At the r2SCAN level, CdIn₄As₄Se (R3m) shows a volume per atom of 28.6 Å³ per atom.

According to a fit to the RPA's screening (on r²SCAN's bands), K5AsS4Br2 (Amm2) has a range-separation parameter of 1.18 Å⁻¹.

At the r2SCAN level, the (110) surface of K3In3Bi2 (Cmcm) shows a work function φ of 3.08 eV.

At the r2SCAN level, Ga₂SiS (I4̄2d) shows an a-axis lattice thermal conductivity at 300 K (r2SCAN, phonon BTE) of 12.86 W/mK, a b-axis lattice thermal conductivity at 300 K from the Boltzmann transport equation with r2SCAN of 12.86 W/mK, a c-axis lattice thermal conductivity at 300 K from the Boltzmann transport equation with r2SCAN of 13.38 W/mK, a phonon mean free path at 50% cumulative lattice thermal conductivity at 300 K (BTE, r2SCAN) of 178.5 nm, an isotopically pure average lattice thermal conductivity at 300 K (r2SCAN, BTE) of 13.23 W/mK and a four-phonon (4ph) share of scattering among the phonons responsible for heat transport at 300 K from the Peierls–Boltzmann equation in r2SCAN of 9.1 %.

At the r²SCAN, with independent particles level, IrAg₇ (Fm3̄m) shows an extinction coefficient k of the film at 365 nm of 2.49 and a film refractive index at 365 nm of 1.32.

According to r2SCAN, WRh3 (P63/mmc) has a computed E_gap of 0.00 eV.

According to r²SCAN+rVV10, La₃GaTe₆ (Cmc2₁) has a magnetization M of 0.00 μB/atom.

According to r²SCAN0, K₃Ca₂SbO₆ (C2/m) has a computed min. direct gap of 5.95 eV, a D_calc of 3.86 g/cm3 and a formation energy with respect to competing phases of -37 meV per atom.

According to r2SCAN, AlGeP (P3m1) has a volume per atom of 21.4 Å³ per atom.

At the r2SCAN level, Ti₄ZnBi₂(100) (I4/mcm) shows a work function φ of 3.87 eV.

According to r²SCAN+rVV10, the (100) surface of Al2TeSe4 (I4/m) has an ionization potential (IP) of 6.09 eV.

At the HSE06 level, Ag₂BeGeO₄ (I4̄) shows a volume per atom of 11.9 Å³ per atom.

According to HSE06, Nd2Ga2Se (R-3m) (remark: 4f levels left out) has a computed E_gap of 0.00 eV.

According to r²SCAN, with independent particles, ZrPd₂ (I4/mmm) (gap: HSE06, wavelength: 365, period: 100, width: 30, height: 100) has a film refractive index at 365 nm of 3.71 and an extinction coefficient k of the film at 365 nm of 2.53.

At the r²SCAN+D4 level, ordered Hf₀.₅Zr₀.₅S₃ (Pm) shows a bulk modulus B_0 of 40 GPa.

According to r²SCAN+rVV10, In₃TeSe₃ (C2/m) has a magnetization M of 0.00 μB/atom.

According to r2SCAN, TiTcSn₄(001) (I4/mcm) has a work function φ of 3.73 eV.

According to r²SCAN+rVV10, α-Zr(SO₄)₂ has a CB to CB+1 separation ΔE at the CBM k-point of 0.00 eV, a smallest separation ΔE_min to the next band for near-edge hole states of 0.00 eV, a hole effective mass in the lightest direction of 3.52 mₑ, a m_h* along the heaviest direction of 15.93 mₑ, an abs(E_v↑ − E_v↓) of 0.00 eV and an energy separation between the highest and second-highest valence bands at the VBM k-point of 0.06 eV.

At the r2SCAN level, DyMoO₄Br (P1̄) shows a phonon thermal conductivity κ_ph in the direction where it is highest, from the Boltzmann equation with r2SCAN at 300 K of 1.14 W/mK.

According to r²SCAN, harmonic, ordered Sr₀.₇₅Ca₀.₂₅O (Pm3̄m) has a min. optical phonon freq. at Γ (DFT-r2SCAN, neg. if imag.) of 87 cm^-1, a highest zone-centre mode frequency from r²SCAN, neglecting LO–TO splitting of 348 cm^-1, a lowest phonon frequency at cell-doubling wave vectors from r2SCAN (negative values denote imaginary modes) of 93 cm^-1, a max. imag. phonon freq. (r2SCAN, listed as negative, 0 if none) of 0 cm^-1, a highest lattice vibrational frequency from the r2SCAN meta-GGA of 494 cm^-1 and a r2SCAN phonon frequency averaged over all modes of 231 cm^-1.

At the PBEsol level, rock salt ScAs shows a D_calc of 5.03 g/cm3, a formation energy with respect to competing phases of -304 meV per atom and an electronic density of states at the Fermi level N(E_F) of 0.14 per eV per atom.

According to HSE06, pyroxene-type BiGaO₃ has a volume per atom of 14.0 Å³ per atom.

At the r2SCAN level, Sr2LuRuO6 (P21/c) shows a phonon mean free path at 50% cumulative lattice thermal conductivity at 300 K (BTE, r2SCAN) of 23.0 nm and a four-phonon (4ph) share of scattering among the phonons responsible for heat transport at 300 K from the Peierls–Boltzmann equation in r2SCAN of 9.4 %.

According to HSE06, on the structure from r²SCAN+rVV10, YAlCO (P6₃mc) has a high-frequency dielectric constant (HSE06) of 6.31.